DFT results

orthorhombic CsRb$_2$CuCl$_5$ (cesium rubidium copper chloride) [Ibam] by r2SCAN+rVV10 -> m$_e$* along c 30 m0, electron effective mass along a 39 m0
orthorhombic Ca$_2$FeCrO$_5$ (calcium iron chromium oxide) [Pnma] by r2SCAN+U -> b-axis electron effective mass 6.4 m0, electron effective mass along a 19 m0, m$_e$* along c 23 m0
CsK2TlCl4 [P2/m] by r2SCAN+rVV10 -> b-axis electron effective mass 0.60 m0, effective mass of electrons at an angle of 19° to the crystallographic c axis 0.78 m0, effective mass of conduction electrons along a direction inclined 19° to the reciprocal lattice vector a* 1.0 m0
Ag2HgMnCl6 [R3] by r2SCAN+U+rVV10 -> m$_n$* parallel to the (001) plane 0.44 m0, m$_e$* along c 0.77 m0
hexagonal Na$_6$FeS$_4$ (sodium iron sulfide) [P6$_3$mc] by r²SCAN -> m$_n$* parallel to the (001) plane 18 m0, m$_e$* along c 7.3 m0
AmCrO6Te [P-31c, No. 163] by r2SCAN+U -> m$_n$* parallel to the (001) plane 30 m0, m$_e$* along c 12 m0
orthorhombic ThTeS [Pnma] by r2SCAN+rVV10 -> b-axis electron effective mass 0.67 m0, m$_e$* along c 0.77 m0, electron effective mass along a 0.77 m0
Na3Pa3UN8 [R-3m] by r²SCAN -> m$_n$* parallel to the (001) plane 18 m0, m$_e$* along c 6.5 m0
rhombohedral Ag$_2$NpI$_6$ (silver neptunium iodide) [R3] by r2SCAN+rVV10 -> m$_n$* parallel to the (001) plane 19 m0, m$_e$* along c 6.1 m0
triclinic SiSCl [P$\bar{1}$] by r2SCAN+rVV10 -> m$_e$* at 4° from a 0.29 m0, effective mass of electrons at an angle of 5° to the crystallographic c axis 1.1 m0, electron effective mass at 4° from the normal to the ac plane 5.3 m0
monoclinic PuCs$_2$I$_4$Br$_2$ [C2/m] by r2SCAN+rVV10 -> m$_e$* along c 5.6 m0
InGaF4 [C2/c] by r²SCAN -> effective mass of conduction electrons along a direction inclined 4° to the reciprocal lattice vector a* 0.50 m0, b-axis electron effective mass 0.55 m0, effective mass of electrons at an angle of 4° to the crystallographic c axis 0.58 m0
tetragonal NiRhTaO$_6$ (nickel rhodium tantalum oxide) [P4$_2$nm] by r2SCAN+U -> m$_n$* parallel to the (001) plane 2.6 m0
La3AsS6 [Cmc21] by r2SCAN+rVV10 -> electron effective mass along a 1.3 m0, b-axis electron effective mass 2.6 m0, m$_e$* along c 2.9 m0
Rb2PaI5Br [I4mm] by r2SCAN+rVV10 -> m$_n$* parallel to the (001) plane 21 m0, m$_e$* along c 11 m0
monoclinic MgGeBr$_4$ [C2/m] by r2SCAN+rVV10 -> b-axis electron effective mass 0.31 m0, effective mass of electrons at an angle of 3° to the crystallographic c axis 0.42 m0, effective mass of conduction electrons along a direction inclined 3° to the reciprocal lattice vector a* 2.8 m0
monoclinic Na$_3$Co$_2$MnO$_6$ (sodium cobalt manganese oxide) [C2/m] by r2SCAN+U -> m$_e$* at 3° from a 2.7 m0, b-axis electron effective mass 3.5 m0, effective electron mass at 3° to the ab-plane normal 16 m0
O6PdPtSr2 [R-3, No. 148] by r²SCAN -> m$_n$* parallel to the (001) plane 1.9 m0, m$_e$* along c 2.9 m0
orthorhombic Ba$_2$BN$_2$H [Pnma] by r²SCAN -> b-axis electron effective mass 0.64 m0, electron effective mass along a 1.2 m0, m$_e$* along c 1.6 m0
monoclinic Na$_3$Sc$_2$TiTe$_6$ (sodium scandium titanium telluride) [C2/m] by r2SCAN+rVV10 -> m$_e$* at 14° from a 1.2 m0, b-axis electron effective mass 2.1 m0, effective electron mass at 14° to the ab-plane normal 3.6 m0
orthorhombic PmAcS$_3$ (promethium actinium sulfide) [Pnma] by r2SCAN+rVV10 -> b-axis electron effective mass 0.41 m0, m$_e$* along c 0.46 m0, electron effective mass along a 0.46 m0
monoclinic ordered Bi$_2$Te$_{2.5}$S$_{0.5}$ [Cm] by r2SCAN+rVV10 -> b-axis electron effective mass 0.14 m0, m$_e$* along c 0.18 m0, electron effective mass perpendicular to the bc plane 1.1 m0
trigonal Na$_3$ReO$_5$ (sodium rhenium oxide) [P3$_1$21] by r²SCAN -> m$_n$* parallel to the (001) plane 7.6 m0, m$_e$* along c 23 m0
tetragonal CdAu$_2$I$_4$ (cadmium gold iodide) [I$\bar{4}$] by r2SCAN+rVV10 -> m$_n$* parallel to the (001) plane 0.19 m0, m$_e$* along c 0.20 m0
RbBeCl3 [C2/m] by r2SCAN+rVV10 -> effective mass of conduction electrons along a direction inclined 3° to the reciprocal lattice vector a* 0.41 m0, b-axis electron effective mass 0.42 m0, effective mass of electrons at an angle of 3° to the crystallographic c axis 0.43 m0
triclinic C$_{22}$H$_{14}$N$_4$O$_4$ [P$\bar{1}$] by r2SCAN+rVV10 -> electron effective mass m$_e$* (13° off the b-axis) 2.1 m0, effective mass of conduction electrons along a direction inclined 15° to the reciprocal lattice vector a* 5.4 m0, effective electron mass at 6° to the ab-plane normal 32 m0
orthorhombic Sr$_2$CoO$_4$ (strontium cobalt oxide) [Cmce] by r2SCAN+U -> b-axis electron effective mass 3.5 m0, m$_e$* along c 3.5 m0
monoclinic LiZn$_2$V$_3$O$_8$ (lithium zinc vanadium oxide) [C2/c] by r2SCAN+U -> m$_e$* (4° from [10$\bar{1}$]) 2.4 m0, b-axis electron effective mass 4.3 m0, m$_e$* (4° from [101]) 4.4 m0
CaV4O9 [P4/n] by r2SCAN+U -> m$_n$* parallel to the (001) plane 9.3 m0
Sr4Ga2O7 [P21/c] by r²SCAN -> m$_e$* (33° from [101]) 0.39 m0, electron effective mass perpendicular to that direction 0.43 m0
monoclinic LiCeCuS$_3$ (lithium cerium copper sulfide) [P2$_1$/m] by r²SCAN -> b-axis electron effective mass 16 m0
orthorhombic SnZrSeS$_3$ [Pmn2$_1$] by r2SCAN+rVV10 -> b-axis electron effective mass 0.29 m0, electron effective mass along a 0.48 m0, m$_e$* along c 6.1 m0